{"compound": "clean (010)-oriented NiSi surface (Pnma convention, b shorter than a and c)", "system": "C atom (in C2H5; bonded to 2 H and C, and to Si of the surface; one of 2 alike) of reacted GaEt3 (split into C2H5Ga (on Ni) and 2 × C2H5 (on Si)), 0.89 nm⁻² coverage", "method": "r2SCAN ΔSCF on r2SCAN+rVV10 geometries", "remark": "not checked against measurements; the thin slab distorts; the surface is metastable, as it has a lower form; other products may be lower", "core-level C 1s binding-energy shift (relative to C bonded to 2 H, C and Ga in gaseous GaEt3, after adding the adsorbate-free surface's work function) [eV]": -1.03, "initial-state part of the C 1s shift (relative to C bonded to 2 H, C and Ga in gaseous GaEt3, after adding the adsorbate-free surface's work function) [eV]": 1.11, "final-state (screening) part of the C 1s shift (relative to C bonded to 2 H, C and Ga in gaseous GaEt3, after adding the adsorbate-free surface's work function) [eV]": -2.14}
{"compound": "VAl3", "space_group": "I4/mmm", "system": "(110) surface, outer planes as cut: AlV/Al2/AlV/Al2 at depths of 0.0/1.3/2.7/4.0 Å, axes: 3.8 × 3.8 × 8.3 Å", "method": "rev-vdW-DF2", "remark": "not checked against measurements", "surface energy γ (at mid-range chemical potentials) [J/m2]": 2.54, "surface energy γ (Al-poor limit) [J/m2]": 2.42, "surface energy γ (Al-rich limit) [J/m2]": 2.67}
{"compound": "3R-MoS2", "space_group": "R3m", "system": "Zn(Mo) center", "method": "DD-RSH-CAM", "(1-/0) thermodynamic transition level above the valence band edge [eV]": 0.18, "(1-/0) thermodynamic transition level below the conduction band edge [eV]": 1.20, "(2-/1-) thermodynamic transition level above the valence band edge [eV]": 0.87, "(2-/1-) thermodynamic transition level below the conduction band edge [eV]": 0.52}
{"compound": "SeZn", "space_group": "F-43m", "system": "substitutional Fe solute on the Zn site at a coherent (111) twin boundary, ortho-twin, in the +1 charge state", "method": "HSE06 on r2SCAN geometries", "remark": "not checked against measurements", "dopant segregation energy at the site closest to the fault plane, taken from the side of the polar fault with the lower dopant energy, negative values meaning segregation is favored [eV]": -0.001}